First-principles data

At the DFT-r2SCAN level, pyrite-type PdN2 shows a K/G of 1.64, a compressional wave velocity of 4.18 km s⁻¹, a transverse speed of sound of 2.42 km s⁻¹, an average elastic wave velocity vm of 2.69 km s⁻¹, a Debye temp. of 364 K and a minimal lattice thermal conductivity (k_min) of 1.0 W/mK.

According to DFT-r2SCAN, Ti3PtGa2 in P4/mmm (remark: metallic, and in good metals electrons carry most of the heat) has a K/G of 1.68, a compressional wave velocity of 5.54 km s⁻¹, a transverse speed of sound of 3.19 km s⁻¹, an average elastic wave velocity vm of 3.54 km s⁻¹, a Debye temp. of 423 K and a minimal lattice thermal conductivity (k_min) of 1.1 W/mK.

At the DFT-r2SCAN level, TaRh2 in Cmmm (remark: metallic, and in good metals electrons carry most of the heat) shows a K/G of 2.45, a compressional wave velocity of 5.41 km s⁻¹, a transverse speed of sound of 2.78 km s⁻¹, an average elastic wave velocity vm of 3.12 km s⁻¹, a Debye temp. of 377 K and a minimal lattice thermal conductivity (k_min) of 1.0 W/mK.

At the DFT-r2SCAN level, RbGa2P5O16 in Pc shows a K/G of 1.46, a compressional wave velocity of 5.69 km s⁻¹, a transverse speed of sound of 3.40 km s⁻¹, an average elastic wave velocity vm of 3.76 km s⁻¹, a Debye temp. of 471 K and a minimal lattice thermal conductivity (k_min) of 1.2 W/mK.